{"formula": "Sb2OTe2", "case": "freestanding sheet, +1.5% biaxial strain in its plane", "xc": "PBE+D3(BJ)", "IP [eV]": 4.71}
{"formula": "BiSbTe3", "case": "sheet", "xc": "LDA", "IP [eV]": 5.29}
{"formula": "SnS2", "case": "freestanding sheet, -0.8% uniaxial strain along a shortest lattice vector", "xc": "PBEsol", "IP [eV]": 6.70}
{"formula": "SnSb2Te4", "case": "freestanding sheet", "xc": "LDA", "IP [eV]": 5.01}
{"formula": "Ga2SeS", "case": "freestanding sheet", "xc": "LDA", "remark": "doubtful", "IP [eV]": 6.21}
{"formula": "Hf3Se5S", "case": "freestanding sheet, +2.4% biaxial strain in its plane", "xc": "TPSS", "IP [eV]": 5.97}
{"formula": "GeSnSe4", "case": "freestanding sheet, on the lattice of ZrSnSe4", "xc": "PBEsol", "IP [eV]": 5.97}
{"formula": "MoSe2", "case": "sheet", "xc": "PBE+rVV10L", "IP [eV]": 5.34}
{"formula": "Mo3SSe3Te2", "case": "freestanding sheet, -0.5% biaxial strain in its plane", "xc": "PBEsol", "remark": "doubtful", "IP [eV]": 5.25}
{"formula": "GeSb2Te4", "case": "freestanding sheet", "xc": "HSE06@PBE", "remark": "doubtful", "IP [eV]": 5.17}
{"formula": "BN", "case": "sheet", "xc": "r²SCAN", "IP [eV]": 6.03}
{"formula": "PbZrSe2Te", "case": "freestanding sheet", "xc": "r²SCAN", "remark": "doubtful", "IP [eV]": 6.24}
{"formula": "Sn3GeSe4", "case": "freestanding sheet", "xc": "r2SCAN+rVV10", "remark": "doubtful", "IP [eV]": 4.77}
{"formula": "Sn4Te3Se", "case": "freestanding sheet", "xc": "HSEsol", "IP [eV]": 4.58}
{"formula": "Zr4SSe7", "case": "sheet", "xc": "r²SCAN", "IP [eV]": 6.06}
{"formula": "GeSb2S4", "case": "freestanding sheet", "xc": "rev-vdW-DF2", "remark": "doubtful", "IP [eV]": 6.19}
{"formula": "WMo2S4TeSe", "case": "freestanding sheet, -3% biaxial strain in its plane", "xc": "PBEsol", "remark": "doubtful", "IP [eV]": 4.91}
{"formula": "AgBiCl4", "case": "freestanding sheet", "xc": "RPBE+D3", "IP [eV]": 6.10}
{"formula": "GaS", "case": "freestanding sheet", "xc": "PBEsol", "IP [eV]": 6.27}
{"formula": "Sc2Se2Te", "case": "freestanding sheet", "xc": "HSE06", "remark": "doubtful", "IP [eV]": 5.78}
{"formula": "ZnCl2", "case": "freestanding sheet", "xc": "r²SCAN", "IP [eV]": 8.19}
{"formula": "MoS2", "case": "freestanding sheet, -2.4% biaxial strain in its plane", "xc": "PBEsol", "IP [eV]": 5.83}
{"formula": "Cd2AsI", "case": "freestanding sheet, on the lattice of Cd2AsBr", "xc": "PBE+D3(BJ)", "IP [eV]": 4.13}
{"formula": "MnNiCl4", "case": "freestanding sheet", "xc": "PBEsol", "IP [eV]": 5.95}